{"formula": "TlPtO3", "sg": "C2/m, monoclinic", "xc": "rev-vdW-DF2", "V/N [Å³/atom]": 17}
{"formula": "RbMn2TcN4", "sg": "I-42m, tetragonal", "xc": "r²SCAN+rVV10", "V/N [Å³/atom]": 14}
{"formula": "Ni4Zn3As", "sg": "Im-3m", "xc": "DFT-r2SCAN", "net magnetic moment μ [Bohr magnetons per atom]": 0.0}
{"formula": "Cr2SbPSe6", "sg": "Pmn2_1, orthorhombic", "xc": "DFT-PBE", "maximum local magnetic moment [Bohr magnetons]": 2.82, "magnetisation μ0M [T]": 0.29, "energy advantage of parallel spin alignment over the best alternative arrangement [meV per magnetic atom]": 3}